{"compound": "HoTm2YN4", "space_group": "P2/m", "method": "DFT (r2SCAN)", "distance to the next valence band [eV]": 0.00}